formula; case; method; remark; result
reaction Ir(CH2CHCH2)2* + O* → Ir(CH2CHCH2)(CH2CHCH)* + OH* on the Ir(211) surface; -; harmonic transition-state theory on rev-vdW-DF2; this method missed its lab check on barriers; "log10 of the forward rate constant in s⁻¹ (200 °C, per site at unit coverages) -2.1; log10 of the forward rate constant in s⁻¹ (300 °C, per site at unit coverages) 0.4; log10 of the forward rate constant in s⁻¹ (400 °C, per site at unit coverages) 2.2; log10 of the backward rate constant in s⁻¹ (300 °C, per site at unit coverages) -0.3"
bare molybdenum(110); Si(NCO)4 adsorbed, 1.12 nm² supercell, gas pressure 10 Pa; transition-state theory on rev-vdW-DF2//r2SCAN+rVV10; this method missed its lab check on desorption; log10 of the equilibrium fractional coverage by the intact molecule, ignoring reactions (250 °C) 0.0